compound	case	method	remark	result
HfCl4 adsorbed on α-quartz SiO2(0001) with 9.7 F per nm²	coverage 0.70 per nm², intact	HSE06-D3//r2SCAN+rVV10	not checked against measurements	E_ad (negative values indicate attraction to the surface) -0.49 eV
CH3CH2C(O)CHCHCCH adsorbed on Mo(110)	-	optB88-vdW//rev-vdW-DF2	the same calculation in rev-vdW-DF2 missed its lab check	adsorption energy, with more negative values meaning stronger binding -5.99 eV; E_f [CH₄(g)/H₂O(g)/H₂(g) reference] 3.94 eV
SiHCl₃ adsorbate on Si(111) with a complete Si–H termination layer	molecular adsorption, coverage 0.87 nm⁻²	ωB97M-V//r2SCAN+rVV10	not checked against measurements	E_ad (negative values indicate attraction to the surface) -0.32 eV
AlMe2Cl adsorbed on β-Si3N4(0001) with 6.0 F and 6.0 NH per nm²	molecular adsorption, coverage 0.67 nm⁻²	rev-vdW-DF2//r2SCAN+rVV10	not checked against measurements; counts from the monomer, though the vapour can be largely dimers	E_ad (negative values indicate attraction to the surface) -0.75 eV
AlMe3 adsorbed on bare amorphous Al2O3	molecular adsorption, coverage 0.90 nm⁻²	r2SCAN+rVV10	not checked against measurements; one small patch, and a learned potential made the glass; counts from the monomer, though the vapour can be largely dimers; at best metastable, as a reacted form is lower in r2SCAN+rVV10	E_ad (negative values indicate attraction to the surface) -2.61 eV
SiMe2(NMe2)2 adsorbed on bare monoclinic HfO2(-111)	molecular adsorption, coverage 0.76 nm⁻²	ωB97M-V//r2SCAN+rVV10	not checked against measurements; at best metastable, as a reacted form is lower in r2SCAN+rVV10	E_ad (negative values indicate attraction to the surface) -2.03 eV